Calculated properties

At the level of a mean-field microkinetic model on rev-vdW-DF2 (worse than guessing on published processes), thermal ALD of W on W(110) from WF6, then (CH3)3CNH2 (doses: 10 Pa for 2 s then 100 Pa for 10 s, with 5 s purges) (remark: this model missed its lab check; no growth of W; that may be false, as this functional puts deposition too far uphill) shows a net GPC (W, 100 °C) of 0.00 atoms/nm².